DFT results

| formula | system | theory | remark | isotropic hyperfine constant A<sub>iso</sub> of ¹H [MHz] | principal hyperfine parameter A<sub>ii</sub> of ¹H (smallest in magnitude) [MHz] | ¹H hyperfine coupling tensor principal component (intermediate in magnitude) [MHz] | ¹H A-tensor principal value (largest by absolute value) [MHz] |
|---|---|---|---|---|---|---|---|
| low-density amorphous structure of InGaZnO<sub>4</sub> at 5.24 grams per cubic centimetre | H atom (neighbours In at 1.79 Å (which has 4 O), In at 2.14 Å (5 O); nearest O at 2.62 and 2.77 Å) at an O vacancy holding two H (charge +1; as two H on metals; the missing O was bonded to 2 In and 2 Zn; nearest metals In at 2.0 Å, In at 2.2 Å, Zn at 2.2 Å, Zn at 2.3 Å and Ga at 3.4 Å) | r2SCAN meta-GGA | a learned potential made the glass; this form is never the stable one in HSE06 | 2 | 0.2 | 0.9 | 4.8 |